Computed values

a-InGaZnO4, O atom (neighbours Ga at 1.89 Å (which has 5 O), Zn at 1.99 Å (4 O), Zn at 2.06 Å (4 O), Ga at 2.10 Å (5 O); 2.58 Å from the defect) at an O vacancy holding two H (charge +1; as two H on metals; the missing O was bonded to 2 In, 1 Ga and 1 Zn; nearest metals Ga at 2.1 Å, In at 2.2 Å, Zn at 2.3 Å, In at 2.5 Å and Zn at 3.2 Å)
functional: LAK on r2SCAN geometries
remark: a learned potential made the glass; the structure isn't a minimum in HSE06; this form is never the stable one in HSE06
atomic s spin population ρs in the PAW sphere: 0.004 electrons
p-orbital spin population in the atom's PAW sphere: 0.082 electrons